Computed values

Task: estimate the HISS result for a single H trapped at an O vacancy in amorphous In–Sn–O with an In:Sn cation ratio of 9:1 (per-site values, averaged) (remark: a learned potential made the glass; not checked against measurements; leaves out levels buried in the valence band, so may be too shallow; some of its traps are shallow in r2SCAN, and may ionise in a larger cell).
Answer: occupied defect-state KS energy minus CBM energy, charge -1 -0.96 eV

Q: What does DD-PBE0 give for amorphous indium lanthanum oxide (In:La = 5:1 in atomic ratio) with interstitial hydrogen (per-site values, averaged) (remark: a learned potential made the glass; not checked against measurements; leaves out levels buried in the valence band, so may be too shallow; some of its traps are shallow in r2SCAN, and may ionise in a larger cell)?
A: The occupied KS defect state energy referenced to the conduction-band minimum in the -1 charge state, as OH beside two trapped electrons is -1.61 eV.

Task: estimate the HSE06 (relaxed in HSE06) result for H interstitial in amorphous Ga-Sn-Zn-O (Ga:Sn:Zn = 1:2:4) (per-site values, averaged) (remark: a learned potential made the glass; not checked against measurements; leaves out levels buried in the valence band, so may be too shallow).
Answer: occupied KS defect state energy referenced to the conduction-band minimum in the -1 charge state, as OH beside two trapped electrons -1.27 eV

Q: What does HSE give for an O vacancy in amorphous In2O3 (in cells of 150 atoms) (mean across 7 O positions with 4-fold coordination by In) (remark: a learned potential made the glass; probably too shallow; leaves out levels buried in the valence band; some of its traps are shallow in r2SCAN, and may ionise in a larger cell)?
A: The occupied defect-state KS energy minus CBM energy, charge 0 is -0.69 eV.

Task: estimate the DD-PBE0 result for amorphous indium yttrium oxide (In:Y = 5:1 in atomic ratio) with interstitial hydrogen (per-site values, averaged) (remark: a learned potential made the glass; not checked against measurements; leaves out levels buried in the valence band, so may be too shallow; some of its traps are shallow in r2SCAN, and may ionise in a larger cell).
Answer: occupied KS defect state energy referenced to the conduction-band minimum in the -1 charge state, as OH beside two trapped electrons -1.37 eV

Q: What does HISS give for H_O in a-InGaSnZnO (In:Ga:Sn:Zn = 2:1:1:2) (per-site values, averaged) (remark: a learned potential made the glass; not checked against measurements; leaves out levels buried in the valence band, so may be too shallow; some of its traps are shallow in r2SCAN, and may ionise in a larger cell)?
A: The occupied defect-state KS energy minus CBM energy, charge -1 is -1.30 eV.

Q: What does DD-PBE0 give for interstitial H in amorphous In-Nb oxide (In:Nb = 5:1) (mean over sites) (remark: a learned potential made the glass; not checked against measurements; leaves out levels buried in the valence band, so may be too shallow; some of its traps are shallow in r2SCAN, and may ionise in a larger cell)?
A: The occupied KS defect state energy referenced to the conduction-band minimum in the -1 charge state, as OH beside two trapped electrons is -1.91 eV.